DFT results

compound, system, functional, result
second transition state in the aqueous cleavage of the Sc-N bond of Sc(OH)F(H2O)-NHSc(OH)2(H2O) (a cluster model of ScN) by H2O2 (keeping its O-O bond), "3 further explicit waters, etchant at 1 mol/L, a path on which the metal first binds the new group; at this point: Sc-N breaks and H transfer", ωB97M-V/SMD//B3LYP-D4, Sc-N Wiberg bond order (bond to the leaving group) 0.13; intrinsic atomic orbital charge on the central Sc 1.43 e; intrinsic atomic orbital charge on the leaving N -1.00 e
the second transition state in the aqueous cleavage of the Sc-N bond of ScCl2(H2O)-NHSc(OH)2(H2O) (a cluster model of ScN) by HF2⁻, "3 further explicit waters, etchant at 1 mol/L, a path on which the metal first binds the new group; at this point: Sc-F forms", ωB97M-V/SMD//B3LYP-D4, Sc-N Wiberg bond order (bond to the leaving group) 0.53; intrinsic atomic orbital charge on the central Sc 1.24 e; intrinsic atomic orbital charge on the leaving N -1.00 e; Sc-F Wiberg bond order (forming bond) 0.08
"intermediate of the Sc(OH)F(H2O)-NHSc(OH)2(H2O) + F⁻ reaction (Sc–N cleavage, aqueous, ScN cluster model)", "3 further explicit waters, etchant at 1 mol/L, a path on which the metal first binds the new group; at this point: with the bond whole and a new group other than water on the metal", ωB97M-V/SMD//B3LYP-D4, Sc-N Wiberg bond order (bond to the leaving group) 0.37; intrinsic atomic orbital charge on the central Sc 1.38 e; intrinsic atomic orbital charge on the leaving N -1.04 e